At the PET-OMat-S (machine-learned potential) level, the (10-10) surface of TaCrAlC in P63mc (12.9 Å film) shows a specific surface energy of 2.6 J/m².

At the EAM (force field) level, the (311) surface of L12 TiPd3 in Pm-3m (3.5 Å film) shows a specific surface energy of 1.8 J/m².

According to HSE, the Pd3NiZn2(010) surface in Cmmm (12.7 Å film) (remark: doubtful: it includes the strain energy of another functional's geometry) has a specific surface energy of 1.3 J/m².

According to GGA-PBEsol, the Y4N2Te3(010) surface in C2/m (6.1 Å film) has a specific surface energy of 1.0 J/m².

According to GGA-PBEsol, the CaRuRhAs2(100) surface in I-4m2 (6.1 Å film) has a specific surface energy of 1.4 J/m².

At the PET-OMat-S+D3(BJ) (machine-learned potential) level, the CaMgGe(001) surface in Pnma (12.4 Å film) shows a specific surface energy of 1.1 J/m².

According to PET-OMAD-S (machine-learned potential), the CuGa2Te4(101) surface in I-42m (15.5 Å film) has a specific surface energy of 0.4 J/m².

According to PET-MAD-S 1.6 (machine-learned potential), the RhPdBi4(101) surface in P4/mmm (15.4 Å film) has a specific surface energy of 0.5 J/m².

At the r2SCAN+D3(BJ)-ATM level, the Cs4RuO4(001) surface in I4/m (5.9 Å film) (remark: not the ground state) shows a specific surface energy of 0.3 J/m².

According to PET-OMat-S (machine-learned potential), the K2VBr6(111) surface in Fm-3m (5.9 Å film) has a specific surface energy of 0.0 J/m².

According to N12-SX, the (110) surface of Zn2SeTe in I-42d (14.5 Å film) (remark: doubtful: it includes the strain energy of another functional's geometry) has a specific surface energy of 0.3 J/m².

According to r²SCAN, the ZrNi3Zn2(10-10) surface in P-3m1 (10.8 Å film) has a specific surface energy of 1.9 J/m².

According to GGA-PBEsol, the Sr2Ru3O8(110) surface in C2/m (16.2 Å film) (remark: doubtful) has a specific surface energy of 0.8 J/m².

According to LDA+SOC, the UWC2(001) surface in Pnma (16.5 Å film) (remark: doubtful: it includes the strain energy of another functional's geometry) has a specific surface energy of 3.5 J/m².

At the GGA-PBEsol level, the (010) surface of NiCu5 in Amm2 (5.0 Å film) shows a specific surface energy of 2.1 J/m².

According to HSE, the (100) surface of CaNiGe in P4/nmm (6.2 Å film) (remark: doubtful: it includes the strain energy of another functional's geometry) has a specific surface energy of 0.9 J/m².

At the HISS level, the (110) surface of TiRuRhIn in F-43m (6.6 Å film) (remark: doubtful: it includes the strain energy of another functional's geometry) shows a specific surface energy of 2.4 J/m².

According to PET-OMAD-S (machine-learned potential), the In3P2As(100) surface in C2 (6.3 Å film) has a specific surface energy of 0.6 J/m².

At the PET-OMAD-S (machine-learned potential) level, the (100) surface of Ga2STe2 in Imm2 (6.2 Å film) shows a specific surface energy of 0.4 J/m².

According to GGA-PBEsol, the V2CoNi2Si4(100) surface in I4mm (7.5 Å film) has a specific surface energy of 1.9 J/m².

At the r²SCAN level, the Pd5Sn(110) surface in Cmme (6.8 Å film) shows a specific surface energy of 1.4 J/m².

According to r²SCAN, the HfRh2Al5(100) surface in I4/mmm (8.1 Å film) has a specific surface energy of 2.0 J/m².

According to PET-OMat-S (machine-learned potential), the Ta2Nb2Mn(101) surface in I4/mmm (12.4 Å film) has a specific surface energy of 2.5 J/m².

According to PET-OMat-S (machine-learned potential), the Ca3FeN3(010) surface in Cmcm (9.9 Å film) has a specific surface energy of 0.6 J/m².

According to GGA-PBEsol, the LaYCo2(010) surface in Amm2 (4.0 Å film) has a specific surface energy of 1.2 J/m².

At the PBEsol+D3(BJ) level, the (010) surface of LiMgInO3 in Imm2 (10.7 Å film) (remark: doubtful: it includes the strain energy of another functional's geometry) shows a specific surface energy of 1.4 J/m².

According to PET-OMAD-S (machine-learned potential), the Pb4SnSe2Te3(010) surface in Cm (8.9 Å film) has a specific surface energy of 0.3 J/m².

At the GGA-PBEsol level, the (11-20) surface of MgZn4S3Te2 in R3m (8.0 Å film) shows a specific surface energy of 0.2 J/m².

At the GGA-PBEsol level, the (11-20) surface of NiAs-type BaO in P63/mmc (3.7 Å film) shows a specific surface energy of 0.3 J/m².

According to MACE-MPA-0 (machine-learned potential), the CrB4(001) surface in Pnnm (7.1 Å film) has a specific surface energy of 2.8 J/m².

At the r²SCAN level, the (101) surface of RuCuAl4 in P4/mmm (10.0 Å film) (remark: doubtful: it includes the strain energy of another functional's geometry) shows a specific surface energy of 1.3 J/m².

According to HSE, the ordered Zr0.5Ti0.5B2(11-20) surface in P6/mmm (9.3 Å film) (remark: doubtful: it includes the strain energy of another functional's geometry) has a specific surface energy of 4.1 J/m².